Calculated properties

DFT (PBE) run on Cl1 Mg6 S5 Se6 Zn6 in Cm, small pair separation finished: shortest distance between the two Cl atoms = 4.082 Å
DFT (PBE) run on GeSi4C4Sn in Cm, P substituting for Si (site 1 of 4), 1 in 12 finished: substitution energy = 1.47 eV
optB86b-vdW run on rock-salt ScS in Fm-3m, (110) surface, 9.1 Å film finished: work function = 3.26 eV
PBE+D3(BJ) run on Al3GaSe2S2, sheet (remark: doubtful) finished: ionization potential = 5.72 eV
revPBE run on BaAu2PbO4 in C2/m, (010) surface, 7.6 Å film (remark: doubtful: it includes the strain energy of another functional's geometry) finished: surface energy = 0.33 J/m2
DFT (PBEsol) run on C2 Si1 Ti1 in P6₃mc, (112̄0) facet, slab thickness = 6.3 Å finished: surface energy = 2.00 J/m2
DFT (PBEsol) run on wurtzite carborundum, (101̄0) facet, 8.0 Å thick hydrogen-passivated film finished: calculated band gap = 2.84 eV [experiment: bulk SiC (2H, P63mc): band gap 3.2 eV]
DFT-LDA run on Sb2 Se1 Te2 in Cm, ultrathin sheet, thickness 1 layer (remark: doubtful) finished: ionization potential = 5.37 eV
MACE-MPA-0 (machine-learned potential) run on dhcp palladium, (0001) facet, slab thickness = 11.3 Å finished: surface energy = 1.32 J/m2 [experiment: Pd (fcc, Fm-3m): mean surface energy 2.1 J/m²]
DFT (PBEsol) run on Ga2 In1 N3 in P6₃mc, V_{N}⁰ (next to 1 Ga and 3 In), 36-atom simulation cell finished: calculated widest gap near the Fermi level = 0.691 eV, calculated gap between filled and empty levels = 0.000 eV
r2SCAN meta-GGA run on rock-salt titanium(III) nitride, Oᵢ⁰, 32-atom cell, N-rich growth conditions finished: formation energy = 2.16 eV
DFT (PBEsol) run on ordered MgS₀.₅Se₀.₅ in P4̄m2 finished: lattice constant a = 4.099 Å, lattice constant c = 5.785 Å